Simulation summary

r²SCAN gives the rhodium hafnium sulfide RhHf<sub>3</sub>S<sub>6</sub> (R-3, No. 148) a first-neighbor distance r(Rh–S) of 2.50 angstrom and a first-neighbor distance r(Hf–S) of 2.53 angstrom.
r2SCAN+rVV10 predicts that RuLa<sub>4</sub>Se<sub>2</sub>S (P2/m, No. 10) has a first-neighbor distance r(La–Ru) of 2.77 angstrom, a first-neighbor distance r(La–S) of 2.94 angstrom and a first-neighbor distance r(La–Se) of 3.04 angstrom.
r²SCAN gives intermetallic MgNi<sub>8</sub> (I4/mmm, No. 139) a Ni–Ni nearest-neighbor distance of 2.41 angstrom and a first-neighbor distance r(Mg–Ni) of 2.54 angstrom.
r2SCAN+rVV10 predicts that the potassium cerium holmium sulfide K<sub>3</sub>CeHo<sub>2</sub>S<sub>6</sub> (C2/m, No. 12) has a first-neighbor distance r(Ho–S) of 2.75 angstrom, a first-neighbor distance r(Ce–S) of 2.85 angstrom and a first-neighbor distance r(K–S) of 3.12 angstrom.
r2SCAN+U predicts that the copper chromium oxide Cu<sub>6</sub>CrO<sub>8</sub> (Fm-3m, No. 225) has a first-neighbor distance r(Cu–O) of 1.91 angstrom and a first-neighbor distance r(Cr–O) of 2.11 angstrom.
r²SCAN predicts that Th5Fe19P12 (C2/m) has a first-neighbor distance r(Fe–P) of 2.25 angstrom and a first-neighbor distance r(Th–P) of 2.91 angstrom.
r²SCAN predicts that the vanadium gallium silicide V<sub>6</sub>GaSi (Amm2, No. 38) has a first-neighbor distance r(V–Si) of 2.53 angstrom, a V–V nearest-neighbor distance of 2.53 angstrom and a first-neighbor distance r(V–Ga) of 2.54 angstrom.
r²SCAN gives intermetallic TiIrAl (P6<sub>3</sub>/mmc, No. 194) a first-neighbor distance r(Ir–Al) of 2.53 angstrom and a Ti–Ti nearest-neighbor distance of 2.68 angstrom.
r2SCAN+rVV10 gives the palladium telluride Pd<sub>2</sub>Te<sub>3</sub> (R-3m, No. 166) a first-neighbor distance r(Pd–Te) of 2.63 angstrom.
r²SCAN predicts that intermetallic W<sub>4</sub>Ir<sub>5</sub>Ga (P4/mmm, No. 123) has a first-neighbor distance r(Ir–Ga) of 2.65 angstrom and a first-neighbor distance r(W–Ir) of 2.72 angstrom.
r2SCAN+rVV10 gives Na3CuSe2 (R-3c) a first-neighbor distance r(Cu–Se) of 2.23 angstrom and a first-neighbor distance r(Na–Se) of 2.93 angstrom.
r²SCAN gives the strontium mercury zinc fluoride SrHgZn<sub>2</sub>F<sub>8</sub> (I-4, No. 82) a first-neighbor distance r(Zn–F) of 1.92 angstrom, a first-neighbor distance r(Hg–F) of 2.39 angstrom and a first-neighbor distance r(Sr–F) of 2.45 angstrom.
r2SCAN+rVV10 gives YbBaPBr (R3m, No. 160) a first-neighbor distance r(Yb–P) of 2.82 angstrom, a first-neighbor distance r(Ba–P) of 3.12 angstrom and a first-neighbor distance r(Yb–Br) of 3.15 angstrom.
r²SCAN gives U<sub>2</sub>O<sub>2</sub>Se (P-3m1, No. 164) a first-neighbor distance r(U–O) of 2.33 angstrom and a first-neighbor distance r(U–Se) of 3.04 angstrom.
r²SCAN predicts that PdPu2N2 (I4/mmm) has a first-neighbor distance r(Pd–N) of 2.10 angstrom and a first-neighbor distance r(Pu–N) of 2.31 angstrom.
r²SCAN predicts that the palladium gold telluride Pd<sub>6</sub>Au<sub>3</sub>Te (P2<sub>1</sub>/m, No. 11) has a first-neighbor distance r(Pd–Te) of 2.61 angstrom, a Pd–Pd nearest-neighbor distance of 2.74 angstrom and a first-neighbor distance r(Pd–Au) of 2.77 angstrom.
r²SCAN gives GdRuO3 (Pnma) a first-neighbor distance r(Ru–O) of 2.02 angstrom and a first-neighbor distance r(Gd–O) of 2.27 angstrom.
r2SCAN+U predicts that PbNiCr2O8 (P-3m1) has a first-neighbor distance r(Cr–O) of 1.62 angstrom, a first-neighbor distance r(Ni–O) of 2.02 angstrom and a first-neighbor distance r(Pb–O) of 2.61 angstrom.
r²SCAN predicts that SiPN<sub>3</sub> (Cc, No. 9) has a first-neighbor distance r(P–N) of 1.53 angstrom and a first-neighbor distance r(Si–N) of 1.64 angstrom.
r2SCAN+U gives Fr<sub>2</sub>VOF<sub>4</sub>·H<sub>2</sub>O (C2/c, No. 15) a first-neighbor distance r(O–H) of 0.98 angstrom, a first-neighbor distance r(V–O) of 1.62 angstrom, a first-neighbor distance r(H–F) of 1.72 angstrom, a first-neighbor distance r(V–F) of 1.92 angstrom and a first-neighbor distance r(Fr–F) of 3.01 angstrom.
r²SCAN predicts that CrIrGa2 (Fm-3m) has a first-neighbor distance r(Cr–Ga) of 2.63 angstrom and a first-neighbor distance r(Ir–Ga) of 2.63 angstrom.
r²SCAN gives intermetallic Ag<sub>6</sub>Zn<sub>6</sub>In (P6/mmm, No. 191) a Zn–Zn nearest-neighbor distance of 2.57 angstrom, an Ag–Ag nearest-neighbor distance of 2.71 angstrom, a first-neighbor distance r(Ag–Zn) of 2.75 angstrom and a first-neighbor distance r(Ag–In) of 2.96 angstrom.
r2SCAN+U predicts that CuCrP<sub>2</sub>O<sub>8</sub> (P2<sub>1</sub>/m, No. 11) has a first-neighbor distance r(P–O) of 1.50 angstrom, a first-neighbor distance r(Cu–O) of 1.87 angstrom and a first-neighbor distance r(Cr–O) of 1.89 angstrom.
r2SCAN+U predicts that LiFeVP<sub>4</sub>O<sub>14</sub> (P1, No. 1) has a first-neighbor distance r(P–O) of 1.49 angstrom, a first-neighbor distance r(V–O) of 1.85 angstrom, a first-neighbor distance r(Li–O) of 1.91 angstrom and a first-neighbor distance r(Fe–O) of 1.97 angstrom.